{"formula": "Hf2ZrTi2N5", "sg": "R3m", "case": "-0.75% biaxial strain in the (0001) plane", "xc": "PET-OMat-S (machine-learned potential)", "E_strained − E_unstrained [meV per atom]": 1.717, "mean in-plane stress (negative in compression) [GPa]": -3.380}
{"formula": "ZrHf3N4", "sg": "C2/m", "xc": "LDA", "electronic DOS in a window of about ±0.2 eV centered on the Fermi energy [states/eV per atom]": 0.313}
{"formula": "ordered Al0.5In0.5N", "sg": "R3m, rhombohedral", "case": "-1% equibiaxial strain in (0001)", "xc": "PBE", "computed band gap [eV]": 0.8, "measured": "Al0.5In0.5N (alloy, wurtzite, P63mc): optical gap 2.56 eV (film, sputtered on sapphire, degenerate n-type 10^20-10^21 cm-3, Burstein-Moss shifted)"}
{"formula": "ordered Sn0.25Ge0.375Si0.375", "sg": "Cm, monoclinic", "case": "-0.8% axial strain in the [001] direction", "xc": "PBE", "computed band gap [eV]": 0.0}
{"formula": "GeSiN2O", "sg": "Cm", "case": "+1% biaxial strain in the (001) plane", "xc": "PBEsol", "conduction-band effective mass [m_e]": 0.45}
{"formula": "ZrSiO4", "sg": "P-42_1m, tetragonal", "case": "in the unit cell of GeSiO4", "xc": "PBE0@PBE", "computed minimum direct energy gap [eV]": 5.832}
{"formula": "Zn2Cd4S5Te", "sg": "P3m1, trigonal", "xc": "PET-MAD-S 1.6+D3(BJ) (machine-learned potential)", "elastic modulus C44 [GPa]": 15.44, "Hill-averaged Poisson ratio": 0.364, "longitudinal wave speed cL in a polycrystal [km s⁻¹]": 4.153, "S-wave velocity of the polycrystalline material [km s⁻¹]": 1.919, "Debye temperature from elastic constants [K]": 221.8}
{"formula": "Ta2O5", "sg": "Pmm2", "case": "-0.5% uniaxial strain along [001]", "xc": "PBEsol", "mh* (harmonic average over directions) [m_e]": 1.850, "E_strained − E_unstrained [meV per atom]": 0.345, "uniaxial normal stress (compression negative) [GPa]": -1.628}